compound  symmetry  system  functional  remark  result
Ti2Ru3Bi2  R3m, #160  -  r²SCAN  -  atomic volume 17.8 Å³/atom
Y2SnGe  C2/m, #12  2:2 superlattice  PET-MAD-S 1.6 (machine-learned potential)  -  atomic volume 25.3 Å³/atom
TaNbMo8  P4/m, #83  1:1 superlattice  SevenNet-0 (machine-learned potential)  -  atomic volume 16.4 Å³/atom
L12 TiPd3  -  -  TASK  -  electronic density of states near the Fermi level (within about 0.4 eV) 0.783 states/eV per atom
HfZrSi2Se8  I-4, #82  -  GGA-PBEsol  -  calculated bandgap 0.00 eV
Ti2SeS  P-3m1, #164  4:4 superlattice  r²SCAN  -  electronic density of states near the Fermi level (within about 0.4 eV) 0.662 states/eV per atom
Mg4Ta2Pd3Pt3  P4/mmm  1 + 1 superlattice  PET-MAD-S 1.6 (machine-learned potential)  -  G_VRH 53.33 GPa; Hill-averaged Young's modulus 139.9 GPa; C11 186.9 GPa; C12 79.65 GPa; C13 106.0 GPa; C33 154.5 GPa
MnIrPt2  P4/mmm  -  GGA-PBEsol  not the ground state  atomic volume 14.1 Å³/atom
FeCoNi3  R3m, #160  -  EAM (force field)  -  atomic volume 11.1 Å³/atom
V6PdPt  P-4m2  2 + 2 superlattice  revTPSS  doubtful: it includes the strain energy of another functional's geometry  formation energy per atom -0.28 eV per atom
MoWB2O8  P-4  2 + 2 superlattice  GGA-PBEsol  -  net spin moment 0.08 μ_B/atom
TiV2MoN2  Imm2, #44  -  DFT-LDA  -  calculated bandgap 0.00 eV